Q: What does scalar-relativistic MP2 give for an isolated system of one neutral lithium atom and one neutral rhodium atom (lowest electronic state found, relative to the separated-atom limit) (remark: not checked against measurements)?
A: The pair interaction energy at an interatomic distance of 0.35 Å is 806.8 eV, the pair interaction energy at an interatomic distance of 0.4 Å is 564.9 eV, the pair interaction energy at an interatomic distance of 0.45 Å is 403.5 eV, the pair interaction energy at an interatomic distance of 0.5 Å is 294.2 eV, the pair interaction energy at an interatomic distance of 0.6 Å is 165.4 eV and the pair interaction energy at an interatomic distance of 0.7 Å is 97.69 eV.

Task: estimate the scalar-relativistic LDA result for an isolated pair of neutral Ne and In atoms (lowest electronic state found, relative to the separate atoms) (remark: not checked against measurements).
Answer: pair interaction energy at an interatomic distance of 1.1 Å 54.19 eV, pair interaction energy at an interatomic distance of 1.2 Å 33.98 eV, pair interaction energy at an interatomic distance of 1.3 Å 21.37 eV, pair interaction energy at an interatomic distance of 1.4 Å 13.54 eV, pair interaction energy at an interatomic distance of 1.5 Å 8.655 eV and pair interaction energy at an interatomic distance of 1.6 Å 5.584 eV

Task: estimate the scalar-relativistic LDA result for an isolated system of one neutral chlorine atom and one neutral strontium atom (lowest electronic state found, relative to the separated-atom limit) (remark: not checked against measurements).
Answer: pair interaction energy at an interatomic distance of 1.1 Å 83.69 eV, pair interaction energy at an interatomic distance of 1.2 Å 56.28 eV, pair interaction energy at an interatomic distance of 1.3 Å 38.15 eV, pair interaction energy at an interatomic distance of 1.4 Å 25.80 eV, pair interaction energy at an interatomic distance of 1.5 Å 16.66 eV and pair interaction energy at an interatomic distance of 1.6 Å 10.05 eV

Q: What does scalar-relativistic Hartree-Fock give for an isolated system of one neutral vanadium atom and one neutral cadmium atom (lowest electronic state found, relative to the separated-atom limit) (remark: not checked against measurements)?
A: The pair interaction energy at an interatomic distance of 1.2 Å is 66.54 eV, the pair interaction energy at an interatomic distance of 1.3 Å is 45.93 eV, the pair interaction energy at an interatomic distance of 1.4 Å is 32.04 eV, the pair interaction energy at an interatomic distance of 1.5 Å is 22.35 eV, the pair interaction energy at an interatomic distance of 1.6 Å is 15.82 eV and the pair interaction energy at an interatomic distance of 1.8 Å is 8.291 eV.

Q: What does scalar-relativistic Hartree-Fock give for an isolated system of one neutral helium atom and one neutral mercury atom (lowest electronic state found, relative to the separated-atom limit) (remark: not checked against measurements)?
A: The pair interaction energy at an interatomic distance of 0.35 Å is 735.9 eV, the pair interaction energy at an interatomic distance of 0.4 Å is 521.0 eV, the pair interaction energy at an interatomic distance of 0.45 Å is 376.0 eV, the pair interaction energy at an interatomic distance of 0.5 Å is 276.5 eV, the pair interaction energy at an interatomic distance of 0.6 Å is 157.6 eV and the pair interaction energy at an interatomic distance of 0.7 Å is 95.52 eV.

Task: estimate the scalar-relativistic MP2 result for an isolated pair of neutral Ca and Br atoms (lowest electronic state found, relative to the separate atoms) (remark: not checked against measurements).
Answer: pair interaction energy at an interatomic distance of 0.9 Å 193.7 eV, pair interaction energy at an interatomic distance of 1 Å 128.4 eV, pair interaction energy at an interatomic distance of 1.1 Å 85.99 eV, pair interaction energy at an interatomic distance of 1.3 Å 40.89 eV, pair interaction energy at an interatomic distance of 1.4 Å 28.44 eV and pair interaction energy at an interatomic distance of 1.5 Å 19.03 eV

Task: estimate the scalar-relativistic ωB97M-V result for an isolated system of one neutral tantalum atom and one neutral gold atom (lowest electronic state found, relative to the separated-atom limit) (remark: not checked against measurements).
Answer: pair interaction energy at an interatomic distance of 0.45 Å 7606.0 eV, pair interaction energy at an interatomic distance of 0.5 Å 5343.9 eV, pair interaction energy at an interatomic distance of 0.6 Å 2708.2 eV, pair interaction energy at an interatomic distance of 0.7 Å 1486.0 eV, pair interaction energy at an interatomic distance of 0.8 Å 851.6 eV and pair interaction energy at an interatomic distance of 0.9 Å 503.3 eV

Task: estimate the scalar-relativistic CCSD(T) result for an isolated system of one neutral fluorine atom and one neutral potassium atom (lowest electronic state found, relative to the separated-atom limit) (remark: not checked against measurements).
Answer: pair interaction energy at an interatomic distance of 0.4 Å 814.3 eV, pair interaction energy at an interatomic distance of 0.45 Å 615.9 eV, pair interaction energy at an interatomic distance of 0.5 Å 466.1 eV, pair interaction energy at an interatomic distance of 0.6 Å 258.5 eV, pair interaction energy at an interatomic distance of 0.7 Å 145.0 eV and pair interaction energy at an interatomic distance of 0.8 Å 84.13 eV

Task: estimate the scalar-relativistic PBE0 result for an isolated system of one neutral yttrium atom and one neutral thallium atom (lowest electronic state found, relative to the separated-atom limit) (remark: not checked against measurements; lacks spin-orbit coupling, which matters here).
Answer: pair interaction energy at an interatomic distance of 1.1 Å 179.7 eV, pair interaction energy at an interatomic distance of 1.2 Å 119.5 eV, pair interaction energy at an interatomic distance of 1.3 Å 80.83 eV, pair interaction energy at an interatomic distance of 1.4 Å 55.36 eV, pair interaction energy at an interatomic distance of 1.5 Å 38.19 eV and pair interaction energy at an interatomic distance of 1.6 Å 26.38 eV

Task: estimate the scalar-relativistic ωB97M-V result for an isolated pair of neutral K and Kr atoms (lowest electronic state found, relative to the separate atoms) (remark: not checked against measurements).
Answer: pair interaction energy at an interatomic distance of 0.25 Å 7550.7 eV, pair interaction energy at an interatomic distance of 0.3 Å 4929.3 eV, pair interaction energy at an interatomic distance of 0.35 Å 3413.1 eV, pair interaction energy at an interatomic distance of 0.4 Å 2462.6 eV, pair interaction energy at an interatomic distance of 0.45 Å 1764.8 eV and pair interaction energy at an interatomic distance of 0.5 Å 1280.0 eV

Q: What does scalar-relativistic ωB97M-V give for an isolated pair of neutral Rb and Ag atoms (lowest electronic state found, relative to the separate atoms) (remark: not checked against measurements)?
A: The pair interaction energy at an interatomic distance of 0.3 Å is 10406.2 eV, the pair interaction energy at an interatomic distance of 0.35 Å is 7067.3 eV, the pair interaction energy at an interatomic distance of 0.4 Å is 5015.5 eV, the pair interaction energy at an interatomic distance of 0.45 Å is 3527.7 eV, the pair interaction energy at an interatomic distance of 0.5 Å is 2544.3 eV and the pair interaction energy at an interatomic distance of 0.6 Å is 1437.9 eV.

Q: What does scalar-relativistic Hartree-Fock give for an isolated system of one neutral fluorine atom and one neutral krypton atom (lowest electronic state found, relative to the separated-atom limit) (remark: not checked against measurements)?
A: The pair interaction energy at an interatomic distance of 1.6 Å is 4.998 eV, the pair interaction energy at an interatomic distance of 1.8 Å is 2.739 eV, the pair interaction energy at an interatomic distance of 2 Å is 1.492 eV, the pair interaction energy at an interatomic distance of 2.2 Å is 0.776 eV and the pair interaction energy at an interatomic distance of 2.4 Å is 0.390 eV.

Task: estimate the scalar-relativistic MP2 result for an isolated pair of neutral Mn and Cs atoms (lowest electronic state found, relative to the separate atoms) (remark: not checked against measurements; less sure, as one determinant describes the pair poorly).
Answer: pair interaction energy at an interatomic distance of 1.8 Å 6.975 eV, pair interaction energy at an interatomic distance of 2 Å 5.234 eV, pair interaction energy at an interatomic distance of 2.2 Å 3.086 eV, pair interaction energy at an interatomic distance of 2.4 Å 2.076 eV and pair interaction energy at an interatomic distance of 2.6 Å 1.604 eV

Task: estimate the scalar-relativistic r2SCAN result for an isolated system of one neutral calcium atom and one neutral tungsten atom (lowest electronic state found, relative to the separated-atom limit) (remark: not checked against measurements; lacks spin-orbit coupling, which matters here).
Answer: pair interaction energy at an interatomic distance of 1.6 Å 9.078 eV, pair interaction energy at an interatomic distance of 1.8 Å 3.502 eV, pair interaction energy at an interatomic distance of 2 Å 1.364 eV, pair interaction energy at an interatomic distance of 2.2 Å 0.272 eV, pair interaction energy at an interatomic distance of 2.4 Å -0.294 eV and pair interaction energy at an interatomic distance of 2.6 Å -0.863 eV

Task: estimate the scalar-relativistic MP2 result for an isolated system of one neutral molybdenum atom and one neutral tantalum atom (lowest electronic state found, relative to the separated-atom limit) (remark: not checked against measurements; lacks spin-orbit coupling, which matters here).
Answer: pair interaction energy at an interatomic distance of 1.2 Å 70.51 eV and pair interaction energy at an interatomic distance of 1.3 Å 38.86 eV

Q: What does scalar-relativistic MP2 give for an isolated system of one neutral selenium atom and one neutral tellurium atom (lowest electronic state found, relative to the separated-atom limit) (remark: not checked against measurements)?
A: The pair interaction energy at an interatomic distance of 2.2 Å is -2.984 eV.

Task: estimate the scalar-relativistic r2SCAN result for an isolated system of one neutral magnesium atom and one neutral tungsten atom (lowest electronic state found, relative to the separated-atom limit) (remark: not checked against measurements; lacks spin-orbit coupling, which matters here).
Answer: pair interaction energy at an interatomic distance of 2.6 Å -0.714 eV

Q: What does scalar-relativistic CCSD(T) give for an isolated system of one neutral neon atom and one neutral rubidium atom (lowest electronic state found, relative to the separated-atom limit) (remark: not checked against measurements)?
A: The pair interaction energy at an interatomic distance of 1.8 Å is 3.875 eV, the pair interaction energy at an interatomic distance of 2 Å is 1.804 eV, the pair interaction energy at an interatomic distance of 2.2 Å is 0.846 eV, the pair interaction energy at an interatomic distance of 2.4 Å is 0.412 eV, the pair interaction energy at an interatomic distance of 2.6 Å is 0.218 eV and the pair interaction energy at an interatomic distance of 2.8 Å is 0.129 eV.

Task: estimate the scalar-relativistic PBE0 result for an isolated system of one neutral mercury atom and one neutral bismuth atom (lowest electronic state found, relative to the separated-atom limit) (remark: not checked against measurements; lacks spin-orbit coupling, which matters here).
Answer: pair interaction energy at an interatomic distance of 2 Å 6.129 eV, pair interaction energy at an interatomic distance of 2.2 Å 2.597 eV, pair interaction energy at an interatomic distance of 2.4 Å 1.172 eV, pair interaction energy at an interatomic distance of 2.6 Å 0.403 eV, pair interaction energy at an interatomic distance of 2.8 Å 0.066 eV and pair interaction energy at an interatomic distance of 3 Å -0.059 eV

Task: estimate the scalar-relativistic LDA result for an isolated system of one neutral chlorine atom and one neutral selenium atom (lowest electronic state found, relative to the separated-atom limit) (remark: not checked against measurements).
Answer: pair interaction energy at an interatomic distance of 1.1 Å 65.04 eV, pair interaction energy at an interatomic distance of 1.2 Å 40.41 eV, pair interaction energy at an interatomic distance of 1.3 Å 24.01 eV, pair interaction energy at an interatomic distance of 1.4 Å 13.29 eV, pair interaction energy at an interatomic distance of 1.5 Å 6.373 eV and pair interaction energy at an interatomic distance of 1.6 Å 1.985 eV

Task: estimate the scalar-relativistic MP2 result for an isolated system of one neutral sulfur atom and one neutral platinum atom (lowest electronic state found, relative to the separated-atom limit) (remark: not checked against measurements).
Answer: pair interaction energy at an interatomic distance of 0.45 Å 2409.4 eV, pair interaction energy at an interatomic distance of 0.5 Å 1737.5 eV, pair interaction energy at an interatomic distance of 0.6 Å 963.5 eV, pair interaction energy at an interatomic distance of 0.7 Å 570.1 eV, pair interaction energy at an interatomic distance of 0.8 Å 346.5 eV and pair interaction energy at an interatomic distance of 0.9 Å 210.0 eV

Q: What does scalar-relativistic LDA give for an isolated system of one neutral silver atom and one neutral antimony atom (lowest electronic state found, relative to the separated-atom limit) (remark: not checked against measurements)?
A: The pair interaction energy at an interatomic distance of 0.8 Å is 660.2 eV, the pair interaction energy at an interatomic distance of 0.9 Å is 415.0 eV, the pair interaction energy at an interatomic distance of 1 Å is 267.6 eV, the pair interaction energy at an interatomic distance of 1.1 Å is 173.2 eV, the pair interaction energy at an interatomic distance of 1.2 Å is 110.8 eV and the pair interaction energy at an interatomic distance of 1.3 Å is 70.38 eV.

Task: estimate the scalar-relativistic CCSD(T) result for an isolated system of one neutral chromium atom and one neutral copper atom (lowest electronic state found, relative to the separated-atom limit) (remark: not checked against measurements; less sure, as one determinant describes the pair poorly).
Answer: pair interaction energy at an interatomic distance of 1 Å 75.59 eV, pair interaction energy at an interatomic distance of 1.1 Å 47.33 eV, pair interaction energy at an interatomic distance of 1.4 Å 11.71 eV and pair interaction energy at an interatomic distance of 1.6 Å 4.168 eV

Q: What does scalar-relativistic r2SCAN give for an isolated pair of neutral Li and C atoms (lowest electronic state found, relative to the separate atoms) (remark: not checked against measurements)?
A: The pair interaction energy at an interatomic distance of 0.25 Å is 341.6 eV, the pair interaction energy at an interatomic distance of 0.3 Å is 230.6 eV, the pair interaction energy at an interatomic distance of 0.35 Å is 159.7 eV, the pair interaction energy at an interatomic distance of 0.4 Å is 113.2 eV, the pair interaction energy at an interatomic distance of 0.45 Å is 82.15 eV and the pair interaction energy at an interatomic distance of 0.5 Å is 60.99 eV.

Q: What does scalar-relativistic PBE0 give for an isolated system of one neutral potassium atom and one neutral ruthenium atom (lowest electronic state found, relative to the separated-atom limit) (remark: not checked against measurements)?
A: The pair interaction energy at an interatomic distance of 0.6 Å is 855.8 eV, the pair interaction energy at an interatomic distance of 0.7 Å is 514.8 eV, the pair interaction energy at an interatomic distance of 0.8 Å is 304.9 eV, the pair interaction energy at an interatomic distance of 0.9 Å is 182.9 eV, the pair interaction energy at an interatomic distance of 1 Å is 113.4 eV and the pair interaction energy at an interatomic distance of 1.1 Å is 72.44 eV.

Q: What does scalar-relativistic ωB97M-V give for an isolated pair of neutral H and He atoms (lowest electronic state found, relative to the separate atoms) (remark: not checked against measurements)?
A: The pair interaction energy at an interatomic distance of 0.4 Å is 14.42 eV, the pair interaction energy at an interatomic distance of 0.45 Å is 11.25 eV, the pair interaction energy at an interatomic distance of 0.5 Å is 9.027 eV, the pair interaction energy at an interatomic distance of 0.6 Å is 6.203 eV, the pair interaction energy at an interatomic distance of 0.7 Å is 4.522 eV and the pair interaction energy at an interatomic distance of 0.8 Å is 3.396 eV.

Task: estimate the scalar-relativistic LDA result for an isolated system of one neutral argon atom and one neutral zinc atom (lowest electronic state found, relative to the separated-atom limit) (remark: not checked against measurements).
Answer: pair interaction energy at an interatomic distance of 0.2 Å 10115.1 eV, pair interaction energy at an interatomic distance of 0.25 Å 6247.8 eV, pair interaction energy at an interatomic distance of 0.3 Å 4018.6 eV, pair interaction energy at an interatomic distance of 0.35 Å 2708.3 eV, pair interaction energy at an interatomic distance of 0.4 Å 1910.8 eV and pair interaction energy at an interatomic distance of 0.45 Å 1398.6 eV

Task: estimate the scalar-relativistic CCSD(T) result for an isolated system of one neutral nickel atom and one neutral gold atom (lowest electronic state found, relative to the separated-atom limit) (remark: not checked against measurements).
Answer: pair interaction energy at an interatomic distance of 1.5 Å 15.89 eV, pair interaction energy at an interatomic distance of 1.6 Å 9.161 eV, pair interaction energy at an interatomic distance of 1.8 Å 1.926 eV, pair interaction energy at an interatomic distance of 2 Å -0.974 eV and pair interaction energy at an interatomic distance of 2.2 Å -1.955 eV

Task: estimate the scalar-relativistic PBE0 result for an isolated system of one neutral sulfur atom and one neutral niobium atom (lowest electronic state found, relative to the separated-atom limit) (remark: not checked against measurements).
Answer: pair interaction energy at an interatomic distance of 1.1 Å 71.28 eV, pair interaction energy at an interatomic distance of 1.2 Å 45.10 eV, pair interaction energy at an interatomic distance of 1.3 Å 27.58 eV, pair interaction energy at an interatomic distance of 1.4 Å 15.84 eV, pair interaction energy at an interatomic distance of 1.5 Å 7.927 eV and pair interaction energy at an interatomic distance of 1.6 Å 2.624 eV

Task: estimate the scalar-relativistic PBE0 result for an isolated system of one neutral beryllium atom and one neutral molybdenum atom (lowest electronic state found, relative to the separated-atom limit) (remark: not checked against measurements).
Answer: pair interaction energy at an interatomic distance of 0.35 Å 1020.1 eV, pair interaction energy at an interatomic distance of 0.4 Å 720.5 eV, pair interaction energy at an interatomic distance of 0.45 Å 520.4 eV, pair interaction energy at an interatomic distance of 0.5 Å 384.5 eV, pair interaction energy at an interatomic distance of 0.6 Å 222.8 eV and pair interaction energy at an interatomic distance of 0.7 Å 135.6 eV

Q: What does scalar-relativistic MP2 give for an isolated system of one neutral calcium atom and one neutral iodine atom (lowest electronic state found, relative to the separated-atom limit) (remark: not checked against measurements)?
A: The pair interaction energy at an interatomic distance of 2 Å is 3.149 eV, the pair interaction energy at an interatomic distance of 2.2 Å is -0.417 eV and the pair interaction energy at an interatomic distance of 2.4 Å is -2.196 eV.

Q: What does scalar-relativistic ωB97M-V give for an isolated system of one neutral helium atom and one neutral titanium atom (lowest electronic state found, relative to the separated-atom limit) (remark: not checked against measurements)?
A: The pair interaction energy at an interatomic distance of 1.2 Å is 5.873 eV, the pair interaction energy at an interatomic distance of 1.3 Å is 3.852 eV, the pair interaction energy at an interatomic distance of 1.4 Å is 2.586 eV, the pair interaction energy at an interatomic distance of 1.5 Å is 1.809 eV, the pair interaction energy at an interatomic distance of 1.6 Å is 1.339 eV and the pair interaction energy at an interatomic distance of 1.8 Å is 0.882 eV.